| Compound | System | Theory | Remark | Result |
|---|---|---|---|---|
| (101)-oriented alpha-cristobalite SiO2 with a silanol number of 4.9 OH/nm2 (all single silanols) | reaction Zr-O-H* + ZrCl4 → Zr-O-ZrCl3* + HCl (next cycle's ligand exchange; following O-H* + ZrCl4 → O-ZrCl3* + HCl and then O-ZrCl3* + H2O → O-ZrCl2(OH)* + HCl and then O-ZrCl2(OH)* + H2O → O-ZrCl(OH)2* + HCl and then O-ZrCl(OH)2* + H2O → O-Zr(OH)3* + HCl; the grafted Zr is bonded to one O and one OH of the surface), 1.63 nm² cell | HSE06-D3(BJ)//r2SCAN+rVV10 | r2SCAN+rVV10 missed its lab check on barriers; a lower path may exist | activation energy from the adsorbed state 1.11 eV; saddle-point energy relative to the reactant asymptote -0.83 eV; E(TS) − E(adsorbed products) 0.04 eV; overall barrier for reaction and desorption, taken as the largest uphill energy difference from any earlier to any later state 1.40 eV |
| Ge(110), with one H on each top Ge atom | etch step (*Ge)(*GeH)GeF2 + HF(g) + H2O(g) → (*GeH)GeF3 + *GeH + H2O(g) (HF breaking the Ge-Ge back bond, with H2O as the proton's relay; once the site has reacted with 1 HF), 1.36 nm² cell | rev-vdW-DF2//r2SCAN+rVV10 | r2SCAN+rVV10 missed its lab check on barriers; a higher saddle may lie on the way; other bonds change too | activation energy from the adsorbed state 3.81 eV; saddle-point energy relative to the separated-reactant asymptote 2.86 eV; E(TS) − E(adsorbed products) 2.58 eV |
| Si(001)-(2×1) with SB steps having rebonded edges and H passivation away from the reaction site | reaction SbH3(g) → SbH2* + H* (dissociative adsorption) at the two atoms of the upper terrace's last dimer (bare Si and bare Si), 4.73 nm² cell | rev-vdW-DF2//r2SCAN+rVV10 | r2SCAN+rVV10 missed its lab check on barriers; a barrierless path may exist; a lower path may exist | activation energy from the adsorbed state 0.11 eV; ΔE_TS with reactants at infinite separation as reference -0.25 eV; reverse activation energy 2.17 eV; effective energy barrier (largest climb from any state to any later state on the path) 0.11 eV |
| β-Si3N4(0001) with 6.0 F and 6.0 NH per nm² | ligand transfer F* + Si(CH3)3(NMe2) → NMe2* + SiF(CH3)3, which hands NMe2 to a top Si atom (originally bonded to 3 N and 1 F), 1.50 nm² cell | rev-vdW-DF2//r2SCAN+rVV10 | r2SCAN+rVV10 missed its lab check on barriers | activation energy from the adsorbed state 2.17 eV; saddle-point energy relative to the separated reactants 1.73 eV; reverse reaction barrier with the products still adsorbed 2.26 eV; effective barrier including desorption, defined as the largest rise from any state to a later state 2.17 eV |